First-principles data

An O atom (bonded to 2 Ga and 1 Zn; 3.53 Å from the defect) at interstitial H (charge -1; as a hydroxyl; nearest metals In at 2.7 Å, In at 2.8 Å, Ga at 3.2 Å, In at 3.5 Å and Zn at 3.5 Å) in a-InGaZnO4 obtained at a quenching rate of 270 K ps⁻¹ was studied in r2SCAN (remark: not checked against measurements; a learned potential made the glass; it may ionize in a larger cell; metals trap two of the electrons, and in HSE06 such forms are almost never as stable as charge +1; without the cell's charged background, about 0.2 eV higher per unit of positive charge; with the core hole its sign may differ), where its initial-state O 1s core-level binding energy shift relative to the O average in the defect-free film equals -0.13 eV and its defect-induced initial-state shift in the O 1s binding energy of the same atom equals -0.08 eV.